## Ca1 O10 V4 [#25]
r2SCAN+U results
net magnetization: 0.00 μB/atom